DFT results

- Zn2SnO4 (P4122) doped with 3.1×10^21 cm^-3 W on Sn sites (25% substitution), periodic array of neutral dopants, at the undoped r2SCAN lattice, no spin-orbit coupling: r2SCAN meta-GGA (remark: not checked against measurements; dopant states pin the Fermi level, so the carrier count is an estimate) minority-channel W d-level centroid in the conduction band, E − E_VBM 4.57 eV, bottom of the minority-spin tungsten d level in the conduction band above the valence band edge 3.94 eV, top of the minority-spin-channel W d band inside the conduction band, referenced to the VBM 5.21 eV, occupancy of the minority-spin W d level in the conduction band 0.0 %, percentage of the minority-spin W d level in the conduction band residing on the W atom 65 %